| formula | space group | system | functional | remark | result |
|---|---|---|---|---|---|
| W3MoO12 | P4 | - | SCAN | doubtful | harmonic mean of the directional hole effective masses 1.776 m_e |
| Mo3P | I-42m, No. 121 | -1.5% strain applied along the [001] axis | DFT-PBEsol | - | N(E) within ~0.4 eV of EF 0.684 states/eV per atom; total energy per atom referenced to zero strain 3.464 meV/atom; uniaxial stress (+ tensile, − compressive) -5.106 GPa |